Compound	Space group	System	measured	Functional	Remark	Result
GePBr	Pnma	-	-	HSE06	-	calculated minimum direct band gap 2.87 eV
BaTiO3	C2221	-	BaTiO3 (tetragonal, P4mm): smallest direct gap = 3.13 eV (single crystal, 298 K, from k^2 extrapolation, optical absorption edge)	HSE06	-	calculated minimum direct band gap 3.66 eV
LiCl·H2O	Pmma	-	-	HSE06	-	calculated minimum direct band gap 7.00 eV
Chevrel-phase ThMo6S8	-	-	-	HSE06	-	calculated minimum direct band gap 1.59 eV; calculated E_gap with SO coupling 1.39 eV
AgF3	P21/c	-	-	HSE06	-	calculated minimum direct band gap 1.57 eV; calculated E_gap with SO coupling 1.58 eV
NaLiMgSiTe4	I-4	-	-	HSE06	-	calculated minimum direct band gap 2.61 eV; calculated E_gap with SO coupling 2.09 eV
TlBa6Ru2Nb3O18	P-3m1	-	-	HSE06	-	calculated minimum direct band gap 1.06 eV
Mg2CdAs2	Pmma	-	-	r²SCANh	-	calculated minimum direct band gap 1.43 eV; calculated E_gap with SO coupling 1.37 eV; ρ 4.26 g/cm^3; energy above the lowest-energy combination of other phases 57 meV per atom
beta-BiAsO4	-	-	-	HSE06	-	calculated minimum direct band gap 4.55 eV; calculated E_gap with SO coupling 3.84 eV
rhombohedral KNbO3	R3m	-	KNbO3 (orthorhombic, Amm2): density = 4.617 g/cm³	HSE06	-	calculated minimum direct band gap 4.87 eV; calculated E_gap with SO coupling 3.87 eV; ρ 4.61 g/cm^3; energy above the lowest-energy combination of other phases -54 meV per atom
SrAs2Te	Cmcm	-	-	HSE06	-	calculated minimum direct band gap 1.06 eV; calculated E_gap with SO coupling 0.89 eV
Al2(SeO4)3	P213	-	-	HSE06	-	calculated minimum direct band gap 5.46 eV
monoclinic As2Se3	P21/c	-	optical gap = 2.0 eV (monoclinic, single crystal, 10 K, direct-transition fit to absorption edge); As2Se3 (phase not stated): smallest direct gap = 2.2 eV (single crystal, optical absorption and photoconduction)	HSE06	-	calculated minimum direct band gap 2.32 eV; calculated E_gap with SO coupling 2.06 eV
Sm2O3	C2/m	-	Sm2O3 (B-form, C2/m): optical gap = 5.04 eV (film, 298 K, UV absorption edge)	r²SCANh	4f levels left out	calculated minimum direct band gap 5.23 eV
La3SbHO2Cl	P4/nmm	-	-	r²SCAN+rVV10	-	calculated minimum direct band gap 0.90 eV; calculated E_gap with SO coupling 0.72 eV
NbO2	P21/c	-	-	HSE06	-	calculated minimum direct band gap 1.57 eV
WO2	P21/c	-	-	r²SCAN+U	-	calculated minimum direct band gap 0.90 eV
NaLa2Sb3O11	Pn-3	-	-	HSE06	-	calculated minimum direct band gap 2.70 eV
MgCdBe2Te4	Pc	-	-	HSE06	-	calculated minimum direct band gap 2.84 eV
Hg2CdZnS4	P2	-	-	HSEsol	-	calculated minimum direct band gap 1.06 eV; ρ 6.28 g/cm^3; energy above the lowest-energy combination of other phases 12 meV per atom
Ge3TeSe2	Pnma	-	-	HSE06	-	calculated minimum direct band gap 0.97 eV; calculated E_gap with SO coupling 0.91 eV
Ac3AlTe6	P21212	-	-	HSE06	-	calculated minimum direct band gap 1.09 eV
Pb2Sb3O9Br	R-3	-	-	HSE06+D3	-	calculated minimum direct band gap 3.29 eV; calculated E_gap with SO coupling 3.04 eV; ρ 6.78 g/cm^3; energy above the lowest-energy combination of other phases 18 meV per atom
Fe6SnSe14	P-1	spin polarisation off	-	r²SCAN+rVV10	-	calculated minimum direct band gap 0.47 eV